WC predicts that the point defect Al_Ga^{0} in ordered Ga0.25Al0.75As (space group P2/m) (32-site supercell) has a density of states within about 0.4 eV of the Fermi level of 0.302 states/eV per atom.
r²SCAN predicts that a (100) slab of ordered Hf0.5Ti0.5Si (space group Pmn2_1) (7.4 Å thick) has a computed band gap of 0.0 eV.